Computed values

compound  case  functional  remark  result
amorphous oxide of Ga and Zn in the atomic ratio 2:1  O atom (bonded to 2 Ga and 1 Zn; 2.92 Å from the defect) at an O vacancy holding one H (charge +1; as H on metal; the missing O was bonded to 3 Ga; nearest metals Ga at 1.6 Å, Ga at 2.2 Å, Ga at 2.7 Å, Zn at 3.2 Å and Ga at 3.5 Å)  HSE06 on r2SCAN geometries  such values missed their lab check; a learned potential made the glass  ¹⁷O QCC (C_Q) 5.11 MHz
amorphous oxide of In and Zn in the atomic ratio 2:1  O atom (bonded to 3 In and 1 Zn; 3.80 Å from the defect) at an O vacancy with one H 2.5 Å away (charge -1; as H on metal; the missing O was bonded to 4 In; the metals nearest to the vacant site are In at 1.6 Å, In at 1.9 Å, In at 2.4 Å, In at 2.6 Å and Zn at 3.6 Å)  HSE06 on r2SCAN geometries  such values missed their lab check; a learned potential made the glass; it may ionize in a larger cell; metals trap two of the electrons, and in HSE06 such forms are almost never as stable as charge +1; the sign means little, as η is near 1  ¹⁷O QCC (C_Q) 2.79 MHz
amorphous oxide of In and Ga in the atomic ratio 1:2  O atom (bonded to 1 In and 3 Ga; to 3 Ga without the defect; 3.11 Å from the defect) at interstitial H (charge -1; as a hydroxyl; nearest metals Ga at 2.5 Å, Ga at 2.5 Å, Ga at 2.5 Å, Ga at 2.6 Å and In at 2.8 Å)  HSE06 on r2SCAN geometries  such values missed their lab check; a learned potential made the glass; metals trap two of the electrons, and in HSE06 such forms are almost never as stable as charge +1; includes a lasting rearrangement of the glass  ¹⁷O QCC (C_Q) -2.57 MHz
a-InGaZnO (In:Ga:Zn = 2:1:2)  O atom (bonded to 2 In and 1 Zn; 3.35 Å from the defect) at interstitial H (charge -1; as H on metal; nearest metals Zn at 1.7 Å, Zn at 1.8 Å, In at 3.0 Å, Ga at 3.0 Å and In at 3.2 Å)  LAK on r2SCAN geometries  such values missed their lab check; a learned potential made the glass; usually not the lowest form at this charge  ¹⁷O QCC (C_Q) 4.71 MHz
a-InGaZnO (In:Ga:Zn = 2:3:1)  O atom (bonded to 2 Ga and 1 Zn; 3.40 Å from the defect) at interstitial H (charge -1; as a hydroxyl; nearest metals Ga at 2.5 Å, In at 2.6 Å, In at 2.7 Å, In at 3.0 Å and In at 3.2 Å)  r²SCAN  such values missed their lab check; a learned potential made the glass; it may ionize in a larger cell; metals trap two of the electrons, and in HSE06 such forms are almost never as stable as charge +1  ¹⁷O QCC (C_Q) -4.74 MHz; electric-field-gradient (EFG) asymmetry η 0.70
amorphous In-Ga oxide (In:Ga = 3:1)  O atom (bonded to 3 In; 2.84 Å from the defect) at an O vacancy holding one H (charge -1; as H on metal; the missing O was bonded to 3 In and 1 Ga; nearest metals In at 2.1 Å, In at 2.2 Å, Ga at 2.5 Å, In at 2.7 Å and In at 3.6 Å)  r²SCAN  such values missed their lab check; a learned potential made the glass; it may ionize in a larger cell; metals trap two of the electrons, and in HSE06 such forms are almost never as stable as charge +1  ¹⁷O QCC (C_Q) 5.20 MHz; electric-field-gradient (EFG) asymmetry η 0.53
amorphous In-Ga-Zn oxide (In:Ga:Zn = 1:3:6)  O atom (bonded to 1 In, 1 Ga and 1 Zn; 2.86 Å from the defect) at an O vacancy holding one H (charge -1; as H on metal; the missing O was bonded to 4 Zn; nearest metals Zn at 1.6 Å, Zn at 1.8 Å, Zn at 1.8 Å, Zn at 2.3 Å and Zn at 3.1 Å)  HSE06 on r2SCAN geometries  such values missed their lab check; a learned potential made the glass; metals trap two of the electrons, and in HSE06 such forms are almost never as stable as charge +1  ¹⁷O QCC (C_Q) 5.79 MHz
a-InGaZnO (In:Ga:Zn = 1:2:1)  O atom (bonded to 2 In and 2 Ga; 2.92 Å from the defect) at an O vacancy with one H 2.4 Å away (charge -1; as H on metal; the missing O was bonded to 3 Ga; the metals nearest to the vacant site are Ga at 1.4 Å, Zn at 2.0 Å, Ga at 2.3 Å, Zn at 3.0 Å and Ga at 3.2 Å)  LAK on r2SCAN geometries  such values missed their lab check; a learned potential made the glass; metals trap two of the electrons, and in HSE06 such forms are almost never as stable as charge +1  ¹⁷O QCC (C_Q) 2.17 MHz
amorphous In-Ga oxide (In:Ga = 1:5)  O atom (bonded to 1 In and 2 Ga; 3.33 Å from the defect) at an O vacancy holding one H (charge +1; as H on metal; the missing O was bonded to 1 In and 2 Ga; nearest metals Ga at 1.7 Å, In at 2.2 Å, Ga at 2.8 Å, Ga at 3.0 Å and Ga at 3.3 Å)  r²SCAN  such values missed their lab check; a learned potential made the glass; includes a lasting rearrangement of the glass  ¹⁷O QCC (C_Q) 6.10 MHz; electric-field-gradient (EFG) asymmetry η 0.04
amorphous Ga-Zn oxide (Ga:Zn = 1:1)  O atom (bonded to 2 Ga and 2 Zn; 3.15 Å from the defect) at interstitial H (charge -1; as H on metal; nearest metals Ga at 1.6 Å, Ga at 2.5 Å, Zn at 2.7 Å, Ga at 2.8 Å and Zn at 3.0 Å)  LAK on r2SCAN geometries  such values missed their lab check; a learned potential made the glass; usually not the lowest form at this charge; includes a lasting rearrangement of the glass  ¹⁷O QCC (C_Q) -2.63 MHz
a-InGaZnO (In:Ga:Zn = 2:1:3)  O atom (bonded to 3 In and 1 Zn; 3.27 Å from the defect) at interstitial H (charge +1; as a hydroxyl; nearest metals In at 2.6 Å, Ga at 2.6 Å, In at 2.7 Å, In at 3.1 Å and In at 3.2 Å)  LAK on r2SCAN geometries  such values missed their lab check; a learned potential made the glass; includes a lasting rearrangement of the glass  ¹⁷O QCC (C_Q) 1.69 MHz
a-InGaZnO (In:Ga:Zn = 1:4:1)  O atom (bonded to 1 In and 3 Ga; 3.14 Å from the defect) at an O vacancy (charge +2; the missing O was bonded to 1 In and 2 Ga; nearest metals Ga at 2.6 Å, In at 2.6 Å, Ga at 2.8 Å, Ga at 3.0 Å and Ga at 3.2 Å)  LAK on r2SCAN geometries  such values missed their lab check; a learned potential made the glass; the sign means little, as η is near 1  ¹⁷O QCC (C_Q) 2.71 MHz
amorphous oxide of In and Zn in the atomic ratio 1:1  O atom (bonded to 1 In and 3 Zn; 3.04 Å from the defect) at an O vacancy (charge +2; the missing O was bonded to 2 In and 2 Zn; nearest metals Zn at 2.1 Å, Zn at 2.2 Å, In at 2.3 Å, In at 2.8 Å and In at 3.3 Å)  LAK on r2SCAN geometries  such values missed their lab check; a learned potential made the glass  ¹⁷O QCC (C_Q) -2.43 MHz
amorphous oxide of In and Ga in the atomic ratio 1:1  O atom (bonded to 2 In and 1 Ga; 3.75 Å from the defect) at interstitial H (charge +1; as a hydroxyl; nearest metals In at 2.7 Å, In at 2.7 Å, In at 2.8 Å, Ga at 3.0 Å and Ga at 3.4 Å)  r²SCAN  such values missed their lab check; a learned potential made the glass  ¹⁷O QCC (C_Q) 6.53 MHz; electric-field-gradient (EFG) asymmetry η 0.07
low-density a-InGaZnO4 (ρ = 5.53 g/cm³)  O atom (bonded to 1 In, 1 Ga and 2 Zn; 3.89 Å from the defect) at interstitial H (charge +1; as a hydroxyl; nearest metals Ga at 2.3 Å, Zn at 2.3 Å, Zn at 2.7 Å, Ga at 2.8 Å and In at 3.0 Å)  HSE06 on r2SCAN geometries  such values missed their lab check; a learned potential made the glass  ¹⁷O QCC (C_Q) 2.83 MHz
a-InGaZnO (In:Ga:Zn = 4:1:1)  O atom (bonded to 1 In and 2 Ga; to 1 In and 3 Ga without the defect; 3.85 Å from the defect) at interstitial H (charge -1; as a hydroxyl; nearest metals In at 2.6 Å, In at 2.6 Å, In at 2.7 Å, Ga at 3.1 Å and In at 3.1 Å)  HSE06 on r2SCAN geometries  such values missed their lab check; a learned potential made the glass; metals trap two of the electrons, and in HSE06 such forms are almost never as stable as charge +1; includes a lasting rearrangement of the glass  ¹⁷O QCC (C_Q) 5.30 MHz
amorphous oxide of Ga and Zn in the atomic ratio 5:1  O atom (bonded to 2 Ga and 1 Zn at 1.82 to 1.98 Å), quenched structure 3, no defects  HSE06 on r2SCAN geometries  such values missed their lab check; a learned potential made the glass  ¹⁷O QCC (C_Q) 6.26 MHz
amorphous oxide of In and Ga in the atomic ratio 2:1  O atom (bonded to 3 In and 1 Ga; to 2 In and 1 Ga without the defect; 3.31 Å from the defect) at an O vacancy holding one H (charge -1; as H on metal; the missing O was bonded to 2 In and 1 Ga; nearest metals In at 1.9 Å, In at 2.0 Å, Ga at 2.8 Å, In at 3.4 Å and In at 3.4 Å)  r²SCAN  such values missed their lab check; a learned potential made the glass; it may ionize in a larger cell; metals trap two of the electrons, and in HSE06 such forms are almost never as stable as charge +1; includes a lasting rearrangement of the glass  ¹⁷O QCC (C_Q) -4.50 MHz; electric-field-gradient (EFG) asymmetry η 0.71
a-InGaZnO (In:Ga:Zn = 10:1:1)  O atom (bonded to 4 In at 2.11 to 2.35 Å), quenched structure 7, no defects  r²SCAN  such values missed their lab check; a learned potential made the glass; the sign means little, as η is near 1  ¹⁷O QCC (C_Q) -2.42 MHz; electric-field-gradient (EFG) asymmetry η 0.96
amorphous oxide of In and Zn in the atomic ratio 1:5  O atom (bonded to 4 Zn; 2.79 Å from the defect) at interstitial H (charge -1; as H on metal; nearest metals In at 1.8 Å, Zn at 2.7 Å, In at 2.8 Å, Zn at 2.9 Å and Zn at 2.9 Å)  HSE06 on r2SCAN geometries  such values missed their lab check; a learned potential made the glass; usually not the lowest form at this charge; includes a lasting rearrangement of the glass  ¹⁷O QCC (C_Q) -2.24 MHz
amorphous In-Zn oxide (In:Zn = 1:3)  O atom (bonded to 2 In and 2 Zn; 2.01 Å from the defect) at an O vacancy holding two H (charge +2; as one H on metal and a hydroxyl; the missing O was bonded to 3 In and 1 Zn; nearest metals Zn at 1.7 Å, In at 2.0 Å, In at 2.6 Å, In at 3.0 Å and In at 3.6 Å)  HSE06 on r2SCAN geometries  such values missed their lab check; a learned potential made the glass  ¹⁷O QCC (C_Q) -3.51 MHz
a-In2O3  O atom (bonded to 4 In; 3.49 Å from the defect) at an O vacancy holding two H (charge 0; as two H on metals; the missing O was bonded to 4 In; nearest metals In at 2.1 Å, In at 2.2 Å, In at 2.4 Å, In at 2.9 Å and In at 3.9 Å)  HSE06 on r2SCAN geometries  such values missed their lab check; a learned potential made the glass  ¹⁷O QCC (C_Q) 2.81 MHz
amorphous oxide of Ga and Zn in the atomic ratio 1:5  O atom (bonded to 1 Ga and 3 Zn; 2.91 Å from the defect) at interstitial H (charge +1; as a hydroxyl; nearest metals Zn at 2.5 Å, Zn at 2.6 Å, Zn at 2.6 Å, Zn at 2.7 Å and Zn at 2.7 Å)  HSE06 on r2SCAN geometries  such values missed their lab check; a learned potential made the glass; includes a lasting rearrangement of the glass  ¹⁷O QCC (C_Q) -3.98 MHz
amorphous oxide of In and Zn in the atomic ratio 1:2  O atom (bonded to 1 In and 3 Zn at 1.91 to 2.22 Å), quenched structure 4, no defects  r²SCAN  such values missed their lab check; a learned potential made the glass  ¹⁷O QCC (C_Q) -1.19 MHz; electric-field-gradient (EFG) asymmetry η 0.73
amorphous In-Ga-Zn oxide (In:Ga:Zn = 3:1:2)  O atom (bonded to 3 In and 1 Zn; 3.96 Å from the defect) at interstitial H (charge -1; as H on metal; nearest metals Zn at 1.7 Å, In at 1.9 Å, In at 2.2 Å, In at 2.8 Å and In at 3.2 Å)  HSE06 on r2SCAN geometries  such values missed their lab check; a learned potential made the glass; usually not the lowest form at this charge  ¹⁷O QCC (C_Q) 2.82 MHz
amorphous Ga2O3  O atom (bonded to 3 Ga; 2.97 Å from the defect) at an O vacancy holding one H (charge +1; as H on metal; the missing O was bonded to 3 Ga; nearest metals Ga at 1.7 Å, Ga at 1.9 Å, Ga at 2.8 Å, Ga at 2.9 Å and Ga at 3.2 Å)  r²SCAN  such values missed their lab check; a learned potential made the glass  ¹⁷O QCC (C_Q) 6.23 MHz; electric-field-gradient (EFG) asymmetry η 0.41
a-InGaZnO (In:Ga:Zn = 3:2:1)  O atom (bonded to 1 In and 2 Ga; to 2 In and 2 Ga without the defect; 2.45 Å from the defect) at an O vacancy holding two H (charge +2; as one H on metal and a hydroxyl; the missing O was bonded to 3 In and 1 Ga; nearest metals In at 2.1 Å, In at 2.2 Å, Ga at 2.4 Å, In at 2.4 Å and Ga at 3.7 Å)  r²SCAN  such values missed their lab check; a learned potential made the glass; the sign means little, as η is near 1  ¹⁷O QCC (C_Q) -3.49 MHz; electric-field-gradient (EFG) asymmetry η 0.98
a-InGaZnO (In:Ga:Zn = 1:1:2)  O atom (bonded to 1 In, 1 Ga and 2 Zn; 3.26 Å from the defect) at interstitial H (charge +1; as a hydroxyl; nearest metals Zn at 2.4 Å, Zn at 2.6 Å, Zn at 2.8 Å, Ga at 2.9 Å and In at 3.0 Å)  LAK on r2SCAN geometries  such values missed their lab check; a learned potential made the glass; includes a lasting rearrangement of the glass  ¹⁷O QCC (C_Q) 2.94 MHz
amorphous In-Zn oxide (In:Zn = 5:1)  O atom (bonded to 3 In; 2.87 Å from the defect) at an O vacancy (charge 0; the missing O was bonded to 4 In; nearest metals In at 1.9 Å, In at 1.9 Å, In at 2.3 Å, In at 2.4 Å and In at 3.8 Å)  r²SCAN  such values missed their lab check; a learned potential made the glass; it may ionize in a larger cell  ¹⁷O QCC (C_Q) 6.56 MHz; electric-field-gradient (EFG) asymmetry η 0.26